compound & space group & method & remark & semilocal-DFT surface bandgap [eV] \\
\hline
Mg$_{3}$MoN$_{4}$ & Pmn2$_{1}$, #31 & a search for surface states (r2SCAN) & may differ on a face or cut of like energy & 3.03 \\
Sc$_{2}$TlP & R$\bar{3}$m, #166 & a search for surface states (r2SCAN+rVV10, from the crystal's gap and with no slab) & with no slab calculated & 0.00 \\
rock-salt PbSe & Fm-3m & a search for surface states (r2SCAN+rVV10) & - & 0.56 \\
MgZnO2 & Pna21 & a search for surface states (r2SCAN) & may differ on a face or cut of like energy & 2.27 \\
Y$_{3}$ScO$_{6}$ & R$\bar{3}$, #148 & a search for surface states (r2SCAN) & may differ on a face or cut of like energy & 3.13 \\
OsSbS & P2$_{1}$/c, #14 & a search for surface states (r2SCAN) & may differ on a face or cut of like energy & 0.37 \\
AgGaTeSe & Cc, #9 & a search for surface states (r2SCAN) & may differ on a face or cut of like energy & 0.76 \\
DyAgTe$_{2}$ & P$\bar{4}$2$_{1}$m, #113 & a search for surface states (r2SCAN) & 4f levels left out & 1.12 \\
Tl$_{2}$HgSnSe$_{4}$ & I$\bar{4}$2m, #121 & a search for surface states (r2SCAN) & may differ on a face or cut of like energy & 1.11 \\
Hg$_{2}$SiO$_{4}$ & Pnma, #62 & a search for surface states (r2SCAN) & - & 0.77 \\
Cu$_{2}$InGaSeS$_{3}$ & P1, #1 & a search for surface states (r2SCAN) & may differ on a face or cut of like energy & 0.67 \\
Sr$_{3}$Zr$_{2}$O$_{7}$ & I4/mmm, #139 & a search for surface states (r2SCAN) & - & 3.74 \\
In2AlP3 & I-4m2 & a search for surface states (r2SCAN+rVV10) & may differ on a face or cut of like energy & 1.43 \\
barium disilicate (BaSi$_{2}$O$_{5}$) & Cmce, #64 & a search for surface states (r2SCAN) & - & 4.93 \\
CaPt$_{3}$O$_{6}$ & Cmmm, #65 & a search for surface states (r2SCAN) & - & 0.00 \\
CuTaO$_{3}$ & Cmcm, #63 & a search for surface states (r2SCAN) & a learned potential puts a cut that couldn't be used 0.23 J/m² lower; the crystal distorts in a learned potential & 0.72 \\
Tl4PbTe3 & I4/mcm & a search for surface states (r2SCAN+rVV10) & may differ on a face or cut of like energy; a narrow gap among heavy atoms, without spin-orbit coupling & 0.36 \\
AgAsO$_{3}$ & R$\bar{3}$, #148 & a search for surface states (r2SCAN) & may differ on a face or cut of like energy & 1.02 \\
Zr$_{4}$Sb$_{2}$O$_{11}$ & C2/c, #15 & a search for surface states (r2SCAN) & a learned potential puts a cut that couldn't be used 0.14 J/m² lower & 2.83 \\